Computed values

CoZnZr₃ (No. 34) by r2SCAN -> volume 19 Å³/atom
Al₂CuN₄P(110) surface (No. 121) by r2SCAN -> surface energy 2.3 J/m2
Cu₂MgSiTe₄ (No. 12) by r2SCAN+rVV10 -> density 5.60 g/cm³, energy above competing phases 147 meV/atom, cohesive energy 3.31 eV/atom
C₃Mg₄SeY₂ (No. 14) by r2SCAN -> net moment 0.0 μB/atom
HfMgZn₂ (No. 156) by r2SCAN -> volume 17 Å³/atom
Cu₃FeO₉Rh₂Sc₂ (No. 187) by r2SCAN+U -> energy of formation -1.8 eV/atom
Ge2Sb2Te2Se3 (C2/m) by G0W0 from HSE06 with spin-orbit coupling -> inversion energy by G0W0 (negative if inverted) 1.09 eV, margin of the class by G0W0 1.09 eV
HMn₃Pt (No. 115) by r2SCAN -> net moment 0.0 μB/atom